| Crystal | Space group | Case | Method | Remark | Result |
|---|---|---|---|---|---|
| NbN | Fm-3m, cubic | uniaxial tension along [111] superimposed on a constant hydrostatic tensile stress of 2 GPa, other stress components relaxed, stress and strain relative to the hydrostatic state | PBEsol | in r2SCAN the structure is unstable, or nearly so, even before it's strained | true tensile stress (at 27.5% tensile strain) 63.9 GPa; true tensile stress (at 30% tensile strain) 70.5 GPa; true tensile stress (at 32.5% tensile strain) 76.6 GPa; true tensile stress (at 35% tensile strain) 82.4 GPa; true tensile stress (at 37.5% tensile strain) 87.5 GPa; true tensile stress (at 40% tensile strain) 91.9 GPa |
| monolayer of MoS2, then modified (S replaced by F: 1.4 per nm²) | - | recoil ejection of F from the surface, kick along the outward normal to the F atom, which has 3 F-Mo bonds to the surface and lies 0.27 Å below the highest atom, 1.40 nm² cell at 0 K | r²SCAN molecular dynamics | not checked against measurements; the fragment may still share charge with the slab where its flight was stopped; from the kinematics of one elastic head-on hit from behind, so not a sputtering threshold | minimum He ion energy to give the threshold recoil 8.51 eV; minimum Ne ion energy to give the threshold recoil 4.90 eV; minimum Ar ion energy to give the threshold recoil 5.60 eV; minimum Kr ion energy to give the threshold recoil 8.12 eV; minimum Xe ion energy to give the threshold recoil 11.1 eV; minimum electron energy to give the threshold recoil 40.8 keV |
| solid Ir(C10H16)(C5Me5) (C10H16 has SMILES CC1=C(C)C(C)C(C)=C1C) | - | molecular crystal, space group Pbca, 8 formula units per primitive cell, hypothetical packing copied from the Rh analogue | r²SCAN-D4//rev-vdW-DF2 | the same calculation in rev-vdW-DF2 missed its lab check on differences between like compounds | static sublimation energy (no vibrations) 94.9 kJ/mol; sublimation enthalpy at 298 K (estimated as the static energy minus 2RT) 89.9 kJ/mol; D4 dispersion part of the static sublimation energy 69.7 kJ/mol |
| diamond (C) | - | nearest-neighbor B<sub>C</sub>–Ge<sub>C</sub> pair, charge 0, spin 1/2, about C3v symmetry, nucleus: C with 3 C at 1.51 to 1.52 Å and 1 Ge at 1.78 Å, 2.97 Å from the atom with the most spin, mean of 3 alike | PBEsol on HSE06 geometries | - | isotropic ¹³C hyperfine coupling a 2.83 MHz; axial ¹³C hyperfine coupling b (A∥ = a + 2b) 3.73 MHz; net spin on the atom (in its Voronoi cell) 0.027 electrons |
| shorted metal-ferroelectric-metal structure of Pca2_1 Hf<sub>0.5</sub>Zr<sub>0.5</sub>O<sub>2</sub>(001) with Ti-terminated TiN(111) as top and bottom electrodes | - | 8 cation planes thick, ordered alloy, rock-salt TiN strained to fit the film, abrupt single-domain model, polarization counted from cubic fluorite, with 1/2 O added and 1/2 H added for each outermost cation at its top interface, at the bottom electrode | TASK on r²SCAN+rVV10 geometries | the same calculation in r2SCAN+rVV10 missed its lab check; includes any change in the interface's bonding | change in the electron barrier on polarization switching (pointing away from the electrode minus toward it) 0.75 eV |
| gaseous GaH(OMe)2 | - | name: hydridodimethoxogallium | binary-encounter-Bethe (BEB) theory on G0W0 levels//ωB97X-D3(BJ) | not checked against measurements | electron energy at the peak of the ionization cross section 84 eV |
| H<sub>3</sub>O⁺-assisted B–O bond scission by aqueous HF in the B(OH)F–OSi(OH)<sub>3</sub> cluster model of borosilicate glass | - | associative route in 1 M pre-associated etchant with 3 extra explicit solvent waters | ωB97M-V/SMD//B3LYP-D4 | this method missed its lab check; rough, as its top isn't a saddle | log10 of the Eyring rate per bond in s⁻¹ (25 °C, 1 mol/L of preassociated etchant) 5.3 |
| V_O defect in the interface region of GeO<sub>2</sub> on Ge(110) | - | 2-coordinated site (all Ge) in amorphous GeO<sub>2</sub>, 2.0 Å away from interface 1 | TASK | one site in one model; shallow levels aren't counted | stable charge across the gap of Ge 0.00 e |
| an extra Au atom in amorphous La2O3 | - | charge +1, Fermi level at mid-gap, mean over cells' lowest sites | HSE06 on r²SCAN geometries | not checked against measurements; a learned potential made the glass; the glass settled further in some cells | solution energy (against a free Au atom) -2.08 eV |
| O vacancy with added S near the interface of HfO2/SiO2 on Si0.75Ge0.25(001) strained to Si | - | within the amorphous SiO<sub>2</sub> network, 0.1 Å beyond interface 1, where the upper (001) surface of Si<sub>0.75</sub>Ge<sub>0.25</sub> joins it | r2SCAN | one site in one model; shallow levels aren't counted | stable charge across the gap of Si0.75Ge0.25 0.00 e |
| gaseous PHCl2 | - | name: dichlorophosphine | G0W0@ωB97X-D3(BJ)//ωB97X-D3(BJ) | - | binding energy of occupied level 1 (counted from the highest, with levels of like energy grouped) 10.3 eV; binding energy of occupied level 2 (counted from the highest, with levels of like energy grouped) 11.9 eV; binding energy of occupied level 3 (counted from the highest, with levels of like energy grouped) 12.4 eV; binding energy of occupied level 4 (counted from the highest, with levels of like energy grouped) 13.8 eV; binding energy of occupied level 5 (counted from the highest, with levels of like energy grouped) 15.0 eV; binding energy of occupied level 6 (counted from the highest, with levels of like energy grouped) 15.3 eV |
| amorphous ternary oxide containing indium and zinc in a mole ratio of 2 to 1 | - | O atom (of a hydroxyl; neighbours In at 2.08 Å (which has 5 O), In at 2.10 Å (5 O); H at 0.997 Å; 1.0 Å from the defect) at interstitial H (charge +1; as a hydroxyl; nearest metals Zn at 2.5 Å, In at 2.6 Å, In at 2.7 Å, In at 3.1 Å and Zn at 3.1 Å), 1 eV line broadening, absolute energy scale set by the measured peak of ZnO | r²SCAN with a full core hole | such values missed their lab check; a learned potential made the glass; includes a lasting rearrangement of the glass | onset of the O K-edge absorption (where the cross-section reaches 0.25 Mb) 532.39 eV; centroid of the O K-edge absorption (over 528 to 548 eV) 539.60 eV; peak energy of the O K-edge absorption (1st of 2 peaks) 533.7 eV; peak energy of the O K-edge absorption (2nd of 2 peaks) 540.3 eV |
| aqueous conversion of [Ce(CO3)(H2O)7]⁺ (capped square antiprismatic, doublet, ligand bound by 2 O) to [Ce(HCO3)(OH)(H2O)5]⁺ (capped trigonal prismatic, doublet, ligand bound by 1 O, protonated at O) | - | balanced by liquid water; ligand, in any protonation state: carbonate | LC-ωPBE-D3(BJ)/SMD//B3LYP-D4 with no outer waters | not checked against measurements | standard Gibbs energy change at 25 °C 16.5 kJ/mol |
| aqueous Si-Si bond oxidation by H<sub>2</sub>O<sub>2</sub> with added NH<sub>3</sub> in the Si(SiH<sub>3</sub>)<sub>3</sub>-SiH<sub>3</sub> cluster used to model silicon | - | multi-step oxidation pathway, 3 extra explicit waters, 1 mol L⁻¹ pre-associated etchant | ωB97M-V/SMD//B3LYP-D4 | this method missed its lab check; the vibrations don't confirm a saddle | electronic energy of the first transition state relative to the separated reactants (Si-O forms) -7.3 kJ/mol |
| bare, unpassivated NiSi(010) (space group No. 62, Pnma setting, b shortest) | - | O atom (bonded to C and Ti, and to Si of the surface; one of 3 alike) of intact adsorbed Ti(OMe)4, adsorbed at an areal density of 0.89/nm² | r²SCAN ΔSCF on r²SCAN+rVV10 geometries | not checked against measurements; the thin slab distorts; the surface is metastable, as it has a lower form; partly dissociated, with a bond stretched by over 18% | core-level O 1s binding-energy shift (relative to O bonded to C and Ti in gaseous Ti(OMe)4, after adding the adsorbate-free surface's work function) 0.61 eV; initial-state part of the O 1s shift (relative to O bonded to C and Ti in gaseous Ti(OMe)4, after adding the adsorbate-free surface's work function) 2.69 eV; final-state (screening) part of the O 1s shift (relative to O bonded to C and Ti in gaseous Ti(OMe)4, after adding the adsorbate-free surface's work function) -2.08 eV |
| bare Ru(0001) slab | - | C atom (bonded to H, 2 C and Hf, and to Ru of the surface) of intact adsorbed Hf(MeCp)2Me(OMe), adsorbed at an areal density of 0.63/nm² | r²SCAN ΔSCF on r²SCAN+rVV10 geometries | its lab check passed, but had no case like this; partly dissociated, with a bond stretched by over 18%; at best metastable, as a reacted form is lower | core-level C 1s binding energy (from the Fermi level, calibrated to one measured line) 284.54 eV |
| amorphous ternary oxide containing gallium and zinc in a mole ratio of 5 to 1 | - | Ga atom (bonded to 4 O at 1.83 to 1.89 Å) (the lower in coupling of 2 such), quenched structure 3, no defects | r²SCAN with semicore states | such values missed their lab check; a learned potential made the glass | quadrupole coupling C_Q of ⁷¹Ga 12.9 MHz |
| AlH(CH3) adsorbed on Al-terminated θ-CuAl2(001) precovered with 3.8 (Cp) per nm² | - | periodic surface cell of 1.83 square nanometres | rev-vdW-DF2 | the surface itself rearranges; an adsorbed state may be short-lived; the search may have missed a lower arrangement of the layer | shortest bond from adsorbate Al to surface Cu 2.76 Å; shortest bond from adsorbate Al to surface Al 2.83 Å; shortest bond from adsorbate H to surface Al 1.70 Å; Al-C bond length within the adsorbate 2.00 Å; C-H bond length within the adsorbate 1.10 Å; Al-H bond length within the adsorbate 1.79 Å |
| PH3 adsorbed on β-Si3N4(0001) with 6.0 Cl and 6.0 NH per nm² | - | coverage 0.67 per nm², intact | ωB97M-V//r²SCAN+rVV10 | not checked against measurements | adsorption energy (negative if bound) -0.18 eV |
| monoclinic HfO2 | P21/c | S on O's site next to W on Hf's site, charge -1, spin 3/2, on the O site with 3 Hf at a mean 2.08 Å, about C1 symmetry, nucleus: O with 1 W at 2.08 Å and 3 Hf at 2.08 to 2.19 Å, 2.08 Å from the atom with the most spin | PBEsol on HSE06 geometries | - | isotropic ¹⁷O hyperfine coupling a -0.02 MHz; axial ¹⁷O hyperfine coupling b (A∥ = a + 2b) 1.88 MHz; quadrupole coupling eQVzz/h of ¹⁷O -1.40 MHz; net spin on the atom (in its Voronoi cell) 0.119 electrons |
| ZnO | - | As<sub>O</sub> center, total spin moment of 1 μB in the +4 charge state and 0 μB in the +3 charge state | r2SCAN | it has rearranged away from the named sites; one charge is never the lowest (negative U); the same atoms are lower as another defect; an unsure charge correction; one charge would lose its carrier to a band | mass-weighted displacement ΔQ between the charge states (+4/+3) 3.58 amu^½ Å; largest displacement of an atom between the charge states (+4/+3) 0.23 Å |
| SnF4(001) | - | reaction Sn* + 4 F* + 3 Zn(C2H5)2(g) → Sn vacancy + SnF(C2H5)3(g) + 3 ZnF(C2H5)(g) at a top Sn atom (originally bonded to 6 F), 1.65 nm² cell | RPBE//r²SCAN+rVV10 | r2SCAN+rVV10 missed its lab check on which materials etch | overall reaction energy per atom removed -0.13 eV |
| amorphous mixed oxide of indium, gallium and zinc in the atomic proportions 1:3:2 | - | O atom (of those within 4 Å) whose 1s level changes most at an O vacancy (charge +2) | r²SCAN with a full core hole | such values missed their lab check; a learned potential made the glass; some sites include a lasting rearrangement of the glass | centroid of the O K-edge absorption (over 528 to 548 eV, with 1 eV broadening, calibrated to ZnO's measured peak, highest of 33 sites) 539.07 eV; scatter (1σ) of the centroid of the O K-edge absorption (over 33 sites) 0.24 eV; centroid of the O K-edge absorption (over 528 to 548 eV, with 1 eV broadening, calibrated to ZnO's measured peak, mean over the 5 sites where it's bonded to 1 In and 2 Ga) 538.53 eV; centroid of the O K-edge absorption (over 528 to 548 eV, with 1 eV broadening, calibrated to ZnO's measured peak, mean over the 6 sites where it's bonded to 1 In, 2 Ga and 1 Zn) 538.53 eV |
| V2AlC | P63/mmc | cleavage on the (0001) plane, MAX-phase structure | r2SCAN | this method missed its lab check; r2SCAN probably overstates the clean faces' magnetism; leaves out plastic flow and lattice trapping | Griffith mode-I fracture toughness 1.31 MPa m^0.5 |